Crystal, Case, Theory, Remark, "Transition-state destabilisation relative to the clean surface, both energies referenced to the gas (positive = less stable) [eV]"
the reaction Rh(acac)(cod)* → Rh(cod)* + acac* on Rh(111) precovered with 3.8 NH per nm², "1.57 nm² cell, acac: acetylacetonate, cod: 1,5-cyclooctadiene", optB88-vdW//rev-vdW-DF2, the same calculation in rev-vdW-DF2 missed its lab check on clean surfaces' barriers; DFT didn't follow the whole path; the clean surface's value is doubtful, 0.72
Ir(C2H4)(a) → Ir(a) + C2H4(a) step on the Ir(111) slab with a pre-existing Zn adlayer of 9.7 atoms per nm², 1.03 nm² cell, rev-vdW-DF2, "this method missed its lab check on clean surfaces' barriers; the surface itself rearranges; the clean surface was searched harder than the layer; only an estimate, as no saddle converged", -0.30